First-principles data

## TiCu2Cs2Se4 [P42/mcm]
HSE06 results
calculated smallest direct gap: 2.68 eV
calculated Eg^SOC: 2.23 eV

## Zr4PdAg [P4/mmm]
r2SCAN results
reflectance at 450 nm: 61 %
reflectance at 550 nm: 59 %
reflectance at 633 nm: 62 %
reflectance at 650 nm: 62 %

## SnPt2Mg3 [Pmc21]
r2SCAN results
width of the hyperbolic frequency range: 0.00 eV
mean imaginary dielectric constant ε₂ due to interband transitions at wavelengths of 800 to 2500 nm: 54

## Mn6O7F5 [P1]
r2SCAN+U results
effective mass of electrons: 1.30 m_e

## FeU2Se5 [C2/c]
r2SCAN results
largest on-site spin moment (sphere-integrated): 3.43 μ_B
average spin splitting in the highest 1 eV of occupied states: 0.038 eV
mean spin splitting ⟨ΔEs⟩ of the empty bands (lowest 1 eV): 0.028 eV
min E(other magnetic orders) − min E(altermagnetic orders): 3.0 meV per magnetic atom

## LaGa2AlS6 [C2/c]
r2SCAN results
r2SCAN gap without SOC: 2.57 eV

## Al3Ag4Y2 [Fmmm]
r2SCAN results
nearest-neighbour Al–Al distance: 2.66 Å
nearest-neighbour Ag–Ag distance: 2.76 Å
shortest Y–Ag distance: 3.11 Å

## KZnScTe3 [Cmcm]
r2SCAN+rVV10 results
mean K Bader volume: 22.1 Å3
mean Zn Bader volume: 15.7 Å3
mean Sc Bader volume: 11.9 Å3
mean Te Bader volume: 44.2 Å3

## Bi3La6TeSe2 [C2/m]
r2SCAN+rVV10 results
density of states at the Fermi energy including spin-orbit interaction: 0.45 per eV per atom

## Cu2Pt(NH3)2(CN)6 [P-3m1]
r2SCAN+rVV10 results
mean Cu Bader volume: 13.6 Å3
mean Pt Bader volume: 14.3 Å3
mean C Bader volume: 11.4 Å3
mean N Bader volume: 19.5 Å3
mean H Bader volume: 4.8 Å3

## AuPd4Mn [C2/m]
r2SCAN results
mean Mn Bader volume: 11.0 Å3
mean Pd Bader volume: 15.8 Å3
mean Au Bader volume: 17.7 Å3

## Ru3S8 [R-3]
r2SCAN results
volume-specific absorption cross-section σ_abs/V of a small sphere in H₂O (400–700 nm): 5.8 μm²/μm³
volume-specific absorption cross-section σ_abs/V of a small sphere in H₂O (700–1350 nm): 3.8 μm²/μm³

## La2SnS5 [Pbam], 119Sn Mössbauer spectrum
r2SCAN results
Sn isomer shift δ (vs. CaSnO3 or SnO2): 1.27 mm/s
quadrupolar splitting for Sn: -0.37 mm/s
tin electric field gradient (Vzz): 4.27 ×10²¹ V/m²
EFG asymmetry parameter η at the Sn site: 0.55

## SrCaZn2F8 [I-4]
r2SCAN results
shortest Zn–F distance: 1.92 Å
shortest Ca–F distance: 2.35 Å
shortest Sr–F distance: 2.45 Å

## Ag2Ni2La3Si4 [Immm]
r2SCAN results
average volume per atom: 20.1 Å³/atom

## La2CuZn7 [P-4m2]
r2SCAN results
nearest-neighbour Zn–Zn distance: 2.45 Å
shortest Cu–Zn distance: 2.49 Å
shortest La–Cu distance: 3.26 Å

## Ba2HCl2F [P4/nmm]
r2SCAN results
mean Ba Bader volume: 25.3 Å3
mean H Bader volume: 12.2 Å3
mean Cl Bader volume: 31.6 Å3
mean F Bader volume: 14.2 Å3

## WAg2Se4 [I-42m]
r2SCAN+rVV10 shifted to the HSE06 gap results
refractive index extrapolated to infinite wavelength: 2.80
electronic dielectric constant: 7.85
optical constant n at 589 nm: 3.74
optical anisotropy Δn in the long-wavelength limit: 0.002
birefringence at 589 nm: 0.447
threshold energy for direct absorption of 1 per micrometer: 2.13 eV

## AlInPd2Ti2 [P-6m2]
r2SCAN results
titanium electric field gradient (Vzz): -3.91 ×10²¹ V/m²
EFG asymmetry parameter η at the Ti site: 0.00
size of the Ti NMR quadrupolar coupling CQ: 23.3 MHz
maximum titanium nuclear quadrupole resonance (NQR) frequency: 5.00 MHz
indium electric field gradient (Vzz): 13.2 ×10²¹ V/m²
EFG asymmetry parameter η at the In site: 0.01

## cubic Cu3B7O13Cl
r2SCAN shifted to the HSE06 gap results
threshold energy for direct absorption of 10 per micrometer: 3.62 eV
direct optical absorption coefficient α at λ = 589 nm: 0.00 per μm
ideal PCE at 0.5 μm absorber thickness (direct transitions only): 0.8 %

## VTaCa2O6 [P-1]
r2SCAN+U results
shear modulus: 99.4 GPa
tensile modulus: 251 GPa
lateral contraction ratio ν: 0.26
theoretical density: 5.79 g/cm³
B: 176 GPa
universal elastic anisotropy (AU): 0.14

## Zn3PAt3 [Pm]
r2SCAN+rVV10 results
average volume per atom: 31.0 Å³/atom

## Bi2Ba6NS [Fm-3m]
r2SCAN+rVV10 results
imaginary part of the interband dielectric function at 3 eV: 15
imaginary part of the interband dielectric function at 5 eV: 4.0

## C21H21ClSn [R3]
r2SCAN with spin–orbit coupling results
Eg (r2SCAN+SOC): 3.75 eV